First-principles data

Task: estimate the PET-MAD-S 1.6 (machine-learned potential) result for TaIrSi (space group No. 216).
Answer: polycrystalline longitudinal elastic wave velocity v_l 5.078 km/s, isotropic aggregate V_S 2.665 km/s and elastic-constant Debye temperature T_D 342.5 K

Task: estimate the PET-OMat-S (machine-learned potential) result for La3AlS (space group No. 221).
Answer: polycrystalline longitudinal elastic wave velocity v_l 4.181 km/s, isotropic aggregate V_S 2.301 km/s and elastic-constant Debye temperature T_D 238.5 K

Q: What does GGA-PBEsol give for ordered Ta4CoSi0.5Ge0.5 (space group No. 89)?
A: The polycrystalline longitudinal elastic wave velocity v_l is 5.007 km/s, the isotropic aggregate V_S is 2.656 km/s and the elastic-constant Debye temperature T_D is 353.5 K.

Task: estimate the MACE-MPA-0 (machine-learned potential) result for Ca4Sc6O13 (space group I-43m).
Answer: polycrystalline longitudinal elastic wave velocity v_l 5.980 km/s, isotropic aggregate V_S 2.603 km/s and elastic-constant Debye temperature T_D 331.2 K